Calculated properties

compound, case, theory, remark, result
amorphous Si3N4 with surface densities of 4.3 NH2 and 4.3 NH per nm², "reaction BuNH2 → C4H11N* (in which the surface's N-Si bond parts; BuNH2 = butylamine), 1.16 nm² surface unit cell", HSE06-D3(BJ)//r2SCAN+rVV10, r2SCAN+rVV10 missed its lab check on barriers; its edge-sharing tetrahedra may be unusually reactive; one patch of a glass that a learned potential made; the slab has a lower form, activation barrier (from the adsorbed state) 1.02 eV; transition-state energy (relative to the separated reactants) 0.10 eV
amorphous Al2O3 with 7.2×10¹⁴ OH/cm², "reaction AsH3 → AsH2* + H* (with the H going to the surface's O), 1.11 nm² surface unit cell", ωB97M-V//r2SCAN+rVV10, r2SCAN+rVV10 missed its lab check on barriers; a lower path may exist; one patch of a glass that a learned potential made; the slab has a lower form, activation barrier (from the adsorbed state) 1.48 eV; transition-state energy (relative to the separated reactants) 1.07 eV
"Si(100)-(2×1), with one H on each dimer atom, carrying the product of MoO2Br2 → MoOBr2(H)* + O* (with what it took from the surface in brackets)", "reaction MoHOBr2* + H2 → MoH2Br2(OH)*, 1.18 nm² surface unit cell", rev-vdW-DF2//r2SCAN+rVV10, not checked against measurements; a higher saddle may lie on the way, activation barrier (from the adsorbed state) 1.48 eV; transition-state energy (relative to the separated reactants) 1.42 eV
hydroxylated anatase TiO2(001) with 4.7 terminal OH/nm², "reaction O-H* + Ti(OiPr)4 → O-Ti(OiPr)3* + iPrOH (first ligand exchange), surface cell area 1.28 nm²", RPBE//r2SCAN+rVV10, r2SCAN+rVV10 missed its lab check on barriers; a barrierless path may exist; a lower path may exist, "activation barrier (from the adsorbed state) 0.38 eV; transition-state energy (relative to the separated reactants) 0.57 eV; reverse barrier (from the adsorbed products) 0.04 eV; overall barrier (largest rise from any state to a later one, desorption included) 0.57 eV"
bare Cu(111) slab, "reaction SiH(NMe2)3 → SiH(NMe2)2* + NMe2* (SiH(NMe2)3 = tris(dimethylamino)silane), 0.88 nm² surface unit cell", RPBE//r2SCAN+rVV10, r2SCAN+rVV10 missed its lab check on barriers, activation barrier (from the adsorbed state) 1.28 eV; transition-state energy (relative to the separated reactants) 2.46 eV
"OH-terminated α-cristobalite SiO2(101), 4.9 single SiOH/nm²", "reaction O-H* + HfBr4 → O-HfBr3* + HBr (first ligand exchange), surface cell area 1.63 nm²", HSE06-D3(BJ)//r2SCAN+rVV10, r2SCAN+rVV10 missed its lab check on barriers; a lower path may exist, "activation barrier (from the adsorbed state) 0.67 eV; transition-state energy (relative to the separated reactants) -0.55 eV; reverse barrier (from an intermediate) 0.68 eV; overall barrier (largest rise from any state to a later one, desorption included) 0.67 eV"
bare W(110), "reaction C2H5S* → C2H4 + SH* at a full inhibitor layer of diethyl sulfide (bound by Et2S → C2H5S* + C2H5*; 2.7 per nm²), 1.48 nm² cell", rev-vdW-DF2//r2SCAN+rVV10, r2SCAN+rVV10 missed its lab check on layers' densities and losses; a higher saddle may lie on the way, activation barrier 1.43 eV
"OH/H-terminated Si0.5Ge0.5(100) (OH on Si and H on Ge in each dimer, alternating sides of the row)", "etch step (*Ge)(*GeH)(*Si)Si(OH) + HF(g) → (*Ge)(*Si)SiF(OH) + *GeH2 (HF breaking the Si-Ge dimer bond), attack on the 2.46 Å bond of Si, initial distances to O, Si, Ge and Ge of 1.66, 2.36, 2.40 and 2.46 Å respectively, 1.22 nm² slab cell", HSE06-D3(BJ)//r2SCAN+rVV10, r2SCAN+rVV10 missed its lab check on barriers; one random arrangement of the alloy, activation barrier (from the adsorbed state) 1.71 eV; transition-state energy (relative to the separated reactants) 1.11 eV; reverse barrier 2.44 eV